Simulation summary

When the recoil ejection of H2O from the surface of α-quartz SiO₂(0001) with 9.7 geminal silanols per nm² after addition of 4.2 HCl per nm² (center-of-mass impulse on H₂O along the outward normal, with its O atom 3.30 Å below the highest atom and 1 O-Si bond to the substrate, cell area 1.44 nm², T = 0 K) is calculated with r²SCAN+rVV10 on r²SCAN geometries (remark: not checked against measurements), the energy required to fully detach neutral H₂O without re-optimisation of either fragment is 4.63 eV.
When the recoil ejection of SiF from the surface of (110)-oriented Si slab terminated with one H per top atom and then given 4.8 F-for-H substitutions per nm² (COM kick to SiF along the outward normal, 3 Si-Si bonds to slab, group's Si at depth 1.29 Å from topmost atom, A_cell = 1.25 nm², T = 0 K) is calculated with r²SCAN+rVV10 on r²SCAN geometries (remark: the same calculation in r2SCAN missed its lab check on differences between elements' cohesive energies), the energy required to fully detach neutral SiF without re-optimisation of either fragment is 6.76 eV.
We ran HSE06 on r²SCAN geometries on the recoil ejection of AlF2 from the surface of fluorinated α-Al₂O₃(0001) with 5.1 terminal F and 5.1 bridging F per nm² (outward-normal kick to the whole AlF₂ group incl. shared ligands, 2 Al-O and 2 F-Al bonds to the surface, Al 1.61 Å below the highest atom, 1.37 nm² cell, 0 K) (remark: not checked against measurements) and found that its energy required to fully detach neutral AlF₂ without re-optimisation of either fragment is 10.82 eV.
When the recoil ejection of MoF from the surface of (100) surface of molybdenum, initially bare, with 7.6 fluorine atoms added per square nanometer (whole MoF group kicked away from the surface along its normal, ligands shared with neighbours included, 9 Mo-Mo, 1 Mo-F and 1 F-Mo surface bonds, Mo 1.52 Å below the topmost atom, 0.79 nm² slab cell at 0 K) is calculated with r²SCAN+rVV10 on r²SCAN geometries (remark: the same calculation in r2SCAN missed its lab check on differences between elements' cohesive energies), the energy required to fully detach neutral MoF without re-optimisation of either fragment is 8.28 eV.
We ran r2SCAN on the recoil ejection of HfF from the surface of fluorinated monoclinic HfO₂(001) (7.6 bridging F per nm²) after a further 0.9 replacements per nm² of O by 2 F (HfF kicked collectively along the outward normal, 3 Hf–O + 3 Hf–F bonds to the surface, Hf depth 1.70 Å below the top atom, cell area 1.06 nm², 0 K) (remark: not checked against measurements) and found that its energy required to fully detach neutral HfF without re-optimisation of either fragment is 20.93 eV.
We ran PBEsol on r²SCAN geometries on the recoil ejection of AlH from the surface of initially bare Al(111), then modified (added H: 14.5 per nm²) (kick along the outward normal to the group AlH as a whole, which has 3 Al-H bonds to the surface and whose Al lies 1.58 Å below the highest atom, 0.83 nm² cell at 0 K) (remark: the same calculation in r2SCAN missed its lab check on differences between elements' cohesive energies) and found that its energy required to fully detach neutral AlH without re-optimisation of either fragment is 4.69 eV.
We ran PBEsol on r²SCAN geometries on the recoil ejection of O from the surface of bare bixbyite Y2O3(111) (O recoil at polar 25° from the outward normal, random open azimuth, O outermost with 3 bonds to surface Y atoms, 1.94 nm² slab cell, 0 K) (remark: not checked against measurements) and found that its E_removal (neutral O to infinite separation, unrelaxed) is 9.88 eV.
We ran HSE06 on r²SCAN geometries on the recoil ejection of F from the surface of MgO(100) with 2 F substituted for each O at 0.7 per nm², from the bare surface (fluorine at the very top of the slab, attached through 2 F–Mg bonds, recoiling perpendicularly outward, 0 K, 1.41 nm² cell) (remark: not checked against measurements) and found that its E_removal (neutral F to infinite separation, unrelaxed) is 6.70 eV.
We ran RPBE on r²SCAN geometries on the recoil ejection of GeCl from the surface of Cl/Ge(111) with one Cl atop every surface Ge atom (COM kick to GeCl along the outward normal, 3 Ge-Ge bonds to slab, group's Ge at depth 2.16 Å from topmost atom, A_cell = 1.25 nm², T = 0 K) (remark: the same calculation in r2SCAN missed its lab check on differences between elements' cohesive energies) and found that its energy required to fully detach neutral GeCl without re-optimisation of either fragment is 3.50 eV.
When the recoil ejection of N from the surface of β-Si3N4(0001) with 6.0 NH2 and 6.0 NH per nm² (kick along the outward normal to the N atom, which has 3 N-Si bonds to the surface and lies 2.10 Å below the highest atom, 1.50 nm² cell at 0 K) is calculated with HSE06 on r²SCAN geometries (remark: not checked against measurements), the E_removal (neutral N to infinite separation, unrelaxed) is 11.62 eV.
When the recoil ejection of O from the surface of adsorbate-free monoclinic ZrO₂(-111) (O recoil at polar 50° from the outward normal, random open azimuth, O outermost with 2 bonds to surface Zr atoms, 1.33 nm² slab cell, 0 K) is calculated with r²SCAN+rVV10 on r²SCAN geometries (remark: not checked against measurements), the E_removal (neutral O to infinite separation, unrelaxed) is 9.51 eV.
When the recoil ejection of SiO from the surface of Si₀.₅Ge₀.₅(100) (2×1), H-capped on every dimer atom, with 13.1 nm⁻² of extra O added (kick along the outward normal to the entire SiO group with the ligands it shares with neighbours, 3 Si–O and 1 O–Si surface bonds, Si 4.83 Å beneath the top atom, cell area 1.22 nm², 0 K) is calculated with r²SCAN+rVV10 on r²SCAN geometries (remark: not checked against measurements), the energy required to fully detach neutral SiO without re-optimisation of either fragment is 15.98 eV.